First-principles data

r²SCAN+rVV10 gives a Si atom (in Cl5Si2; bonded to 3 Cl and Si) of the adsorbed product of the step O-H* + Si2Cl6 → O-Si(SiCl3)Cl2* + HCl (SiCl3 = trichlorosilyl) on (010) β-Ga2O3 hydroxylated to 5.8 bridging and 5.8 terminal OH/nm² (coverage 0.73 per nm²) (remark: the product may have lower forms) a shortest bond length Si-Cl of 2.03 Å, a longest bond length Si-Cl of 2.08 Å, a bond length Si-Si of 2.34 Å and a height above the adsorbate-free surface's top heavy atom of 2.4 Å.
r²SCAN+rVV10 gives a Si atom (in Cl3Si; bonded to 3 Cl, and to Ti of the surface) of the adsorbed product of the step Si2Cl6 → SiCl3* + SiCl3* (SiCl3 = trichlorosilyl) on clean rutile TiO2(110) surface (coverage 0.87 per nm²) (remark: the product may have lower forms) a shortest bond length Si-Cl of 2.05 Å, a longest bond length Si-Cl of 2.18 Å, a bond length Si-Ti (to the surface) of 2.69 Å and a height above the adsorbate-free surface's top heavy atom of 1.4 Å.
r²SCAN+rVV10 predicts that a Si atom (in Cl3Si; bonded to 3 Cl, and to Ge of the surface) of the adsorbed product of the step SiCl3* → SiCl2* + Cl* (earlier: Si2Cl6 dissociates at its bond to SiCl3; SiCl3 = trichlorosilyl) on clean Ge(100)-p(2×2) surface with asymmetric dimers (coverage 0.78 per nm²) (remark: the product may have lower forms) has a shortest bond length Si-Cl of 2.03 Å, a longest bond length Si-Cl of 2.07 Å, a bond length Si-Ge (to the surface) of 2.39 Å and a height above the adsorbate-free surface's top heavy atom of 1.5 Å.